DFT results

Compound & Space group & Functional & Shortest distance from Pb to its first shell of neighbours [Å] & Longest distance from Pb to its first shell of neighbours [Å] \\
\hline
PbSi5 & C2/m & r2SCAN & 2.608 & 2.653 \\
PbCl$_2$ & P2$_1$/m, monoclinic & HSE06 & 2.877 & 3.109 \\
MgPbSn₂Te₄ & P2/m & r2SCAN & 3.197 & 3.204 \\